## monoclinic YSc5Se3S3 [Cm, #8]
PBEsol results
cell volume per atom: 19.0 Å³ per atom

## MnFe2Pt [I4/mmm]
MACE-MPA-0 (machine-learned potential) results
remark: not the ground state; doubtful: it relaxed to a cell whose proportions differ from the given one's by over 8%
min. optical phonon freq. at Γ (imag. as negative): 148.2 cm^-1

## rhombohedral RbK4AuAs2 [R-3m, #166]
MACE-MPA-0+D3(BJ) (machine-learned potential) results
compression modulus: 21 GPa

## Ga2AsPSe6Te2 [P1]
PBEsol results
hole effective mass (harmonic mean over directions): 0.258 m0
shear modulus (VRH average): 11.01 GPa
isotropic Young's modulus in the Voigt–Reuss–Hill (VRH) scheme: 28.49 GPa
highest Γ-point phonon frequency of the simulation cell: 393.9 cm^-1
Poisson's ratio (Voigt–Reuss–Hill average): 0.294
polycrystalline longitudinal elastic wave velocity v_l: 2.748 km/s

## TiNi2Si2 [Fmmm]
HISS results
cell volume per atom: 12.4 Å³ per atom

## orthorhombic ScRuNiZn [Pmmm, #47]
HSE06 results
remark: doubtful: it includes the strain energy of another functional's geometry
ΔE_f: -0.46 eV/atom

## trigonal RbCdInCl6 [P312, #149]
PBEsol results
remark: without LO-TO splitting
highest Γ-point phonon frequency: 262 cm^-1

## tetragonal Rb2SeI4 [I4/mmm, #139], same cell size and shape as K2SeI4
HSE06 results
remark: without LO-TO splitting
highest Γ-point phonon frequency: 141 cm^-1

## MgAl2Se4 [Cccm]
BLYP results
ΔE_f: -0.96 eV/atom

## orthorhombic CuC4N3 [Ima2, #46]
rVV10 results
calculated smallest direct gap: 2.628 eV

## InGaSTe2 [Cc]
PBEsol results
cell volume per atom: 30.4 Å³ per atom

## Li2AgF3 [Immm]
PBEsol results
hole effective mass (harmonic mean over directions): 1.447 m0

## rhombohedral TiNbCuAl3 [R3m, #160]
PBEsol results
density of electronic states g(E) within roughly 0.2 eV on either side of the Fermi level: 0.630 states/eV per atom
shear modulus (VRH average): 109.0 GPa
isotropic Young's modulus in the Voigt–Reuss–Hill (VRH) scheme: 261.3 GPa
C11: 285.8 GPa
C12: 61.61 GPa
C13: 77.31 GPa

## Pt3Li2 [P-3m1], on the lattice of Pt3Ag2
PBEsol results
bulk resistivity × MFP, c direction: 397.0 10⁻¹⁶ Ω m²

## ScVB4 [P6/mmm]
LDA results
ΔE_f: -0.91 eV/atom

## tetragonal Ag2NiCu [P4/mmm, #123]
HSEsol results
calculated electronic band gap: 0.00 eV